Calculated properties

crystal, symmetry, theory, result
SrCaGa2Sn2, "P6_3/mmc, No. 194", r2SCAN, plasma frequency 1.47 eV; rms Fermi velocity 4.80 ×10⁵ m/s; resistivity times mean free path 117 ×10⁻¹⁶ Ω m²; lowest plasma frequency 1.41 eV; highest plasma frequency 1.58 eV; resistivity times mean free path along best axis 111 ×10⁻¹⁶ Ω m²
LaYW2C3, "Cm, No. 8", r2SCAN, plasma frequency 2.89 eV; rms Fermi velocity 4.55 ×10⁵ m/s; resistivity times mean free path 28.1 ×10⁻¹⁶ Ω m²; lowest plasma frequency 2.22 eV; highest plasma frequency 3.29 eV; resistivity times mean free path along best axis 23.0 ×10⁻¹⁶ Ω m²
SmAuAl, "Pnma, No. 62", r2SCAN, plasma frequency 3.25 eV; rms Fermi velocity 3.80 ×10⁵ m/s; resistivity times mean free path 19.0 ×10⁻¹⁶ Ω m²; lowest plasma frequency 2.58 eV; highest plasma frequency 4.15 eV; resistivity times mean free path along best axis 11.6 ×10⁻¹⁶ Ω m²
MgZn4Ga, "F-43m, No. 216", r2SCAN, plasma frequency 8.10 eV; rms Fermi velocity 12.0 ×10⁵ m/s; resistivity times mean free path 9.39 ×10⁻¹⁶ Ω m²
La3Ni4Sn4, "Immm, No. 71", r2SCAN, plasma frequency 2.97 eV; rms Fermi velocity 3.22 ×10⁵ m/s; resistivity times mean free path 19.3 ×10⁻¹⁶ Ω m²; lowest plasma frequency 2.28 eV; highest plasma frequency 3.40 eV; resistivity times mean free path along best axis 14.0 ×10⁻¹⁶ Ω m²
Ca2MgAl, P4/mmm, r2SCAN, plasma frequency 4.14 eV; rms Fermi velocity 5.81 ×10⁵ m/s; resistivity times mean free path 18.4 ×10⁻¹⁶ Ω m²; lowest plasma frequency 3.34 eV; highest plasma frequency 5.39 eV; resistivity times mean free path along best axis 12.7 ×10⁻¹⁶ Ω m²
La5CdSi2, I4/mcm, r2SCAN, plasma frequency 1.86 eV; rms Fermi velocity 2.12 ×10⁵ m/s; resistivity times mean free path 32.2 ×10⁻¹⁶ Ω m²; lowest plasma frequency 1.79 eV; highest plasma frequency 2.01 eV; resistivity times mean free path along best axis 29.3 ×10⁻¹⁶ Ω m²
Y2AgAu3Ga4, "P-4m2, No. 115", r2SCAN, plasma frequency 5.49 eV; rms Fermi velocity 7.36 ×10⁵ m/s; resistivity times mean free path 12.6 ×10⁻¹⁶ Ω m²; lowest plasma frequency 5.08 eV; highest plasma frequency 5.69 eV; resistivity times mean free path along best axis 11.5 ×10⁻¹⁶ Ω m²
Cr3Ir5, "Amm2, No. 38", r2SCAN, plasma frequency 4.55 eV; rms Fermi velocity 4.22 ×10⁵ m/s; resistivity times mean free path 10.9 ×10⁻¹⁶ Ω m²; lowest plasma frequency 4.12 eV; highest plasma frequency 4.74 eV; resistivity times mean free path along best axis 10.4 ×10⁻¹⁶ Ω m²
Y2Rh2Ag, P4/mbm, r2SCAN, plasma frequency 3.61 eV; rms Fermi velocity 4.37 ×10⁵ m/s; resistivity times mean free path 17.4 ×10⁻¹⁶ Ω m²; lowest plasma frequency 3.46 eV; highest plasma frequency 3.89 eV; resistivity times mean free path along best axis 16.1 ×10⁻¹⁶ Ω m²
Co2ZnC, "R3m, No. 160", r2SCAN, plasma frequency 2.94 eV; rms Fermi velocity 2.61 ×10⁵ m/s; resistivity times mean free path 16.3 ×10⁻¹⁶ Ω m²; lowest plasma frequency 2.31 eV; highest plasma frequency 3.21 eV; resistivity times mean free path along best axis 13.0 ×10⁻¹⁶ Ω m²
Sc4Ru5Al, "P4/mmm, No. 123", r2SCAN, plasma frequency 6.03 eV; rms Fermi velocity 5.13 ×10⁵ m/s; resistivity times mean free path 8.36 ×10⁻¹⁶ Ω m²; lowest plasma frequency 4.73 eV; highest plasma frequency 6.58 eV; resistivity times mean free path along best axis 7.16 ×10⁻¹⁶ Ω m²